Calculated properties

vdW-DF2 run on Ag2Cu3In [P3m1], Zn substituting for Ag (site 3 of 4), 1 in 16 (remark: doubtful: it includes the strain energy of another functional's geometry) finished: substitution energy E_sub = -0.27 eV